rev-vdW-DF2 run on amorphous SiO₂ with a surface OH density of 4.1 nm⁻², band of the Hf-N stretch of N bonded to two C and Hf (mixed with the skeletal bend at N bonded to two C and Hf; N-C stretch of CH2 bonded to C and N; the lower in wavenumber of 2 such; 2 modes per cell) at the reacting site before the step O-H* + O-Hf(NEtMe)3* → (O)2Hf(NEtMe)2* + HNEtMe (earlier: Hf(NEtMe)4 binds at O-H and loses NEtMe as HNEtMe), lateral cell size 1.5 nm² (remark: one small patch, and a learned potential made the glass) finished: d_avg of the bonds involved in the stretching mode = 2.054 Å
GGA-PBEsol run on Ge(100)-(2×1), with one SH and one H on each dimer, and every SH on the same side of the row, band of the S-H stretch of SH bonded to Ge (mixed with the S-H stretch of weakly hydrogen-bonded SH bonded to Ge; 2 modes per cell) at the reacting site before the step S-H* + Hf(NMe2)4 → S-Hf(NMe2)3* + HNMe2, 1.3 nm² cell finished: d_avg of the bonds involved in the stretching mode = 1.363 Å
rev-vdW-DF2 run on amorphous HfO₂ with a surface OH density of 6.7 nm⁻², band of the Hf-Cl stretch of Cl bonded to Hf (one mode per cell) at the reacting site after the step O-H* + O-HfCl3* → (O)2HfCl2* + HCl (earlier: HfCl4 binds at O-H and loses Cl as HCl), lateral cell size 1.2 nm² (remark: one small patch, and a learned potential made the glass; the product may have lower forms) finished: d_avg of the bonds involved in the stretching mode = 2.426 Å
r²SCAN+rVV10 run on p(2×2) buckled-dimer reconstruction of clean Si(100), band of the Hf-N stretch of N bonded to two C and Hf (mixed with the symmetric Hf-C stretch of CH bonded to two C and Hf; the lower in wavenumber of 2 such; one mode per cell) at the reacting site after the step HfCp(NMe2)3 → Hf(C5H5)(NMe2)2* + NMe2*, lateral cell size 1.2 nm² (remark: the product may have lower forms) finished: d_avg of the bonds involved in the stretching mode = 2.020 Å, Cartesian harmonic force constant k coupling the two atoms along their bond = 17.5 eV/Å², share of the assigned vibration in the band = 34 %